First-principles data

- InGaAlN3 (P3m1), at 2.5 GPa: r²SCANh theoretical smallest direct gap 1.911 eV
- MgCdSi2Sb2P2 (C2): PBEsol+D3(BJ) theoretical band gap 0.52 eV
- ScLiS2 (scandium lithium sulfide) (P3m1, #156): r²SCAN volume 19.6 Å³/atom
- calcium dioxide (Cmcm, #63), under biaxial strain of -1.5% in the (001) plane: HSE volume 14.0 Å³/atom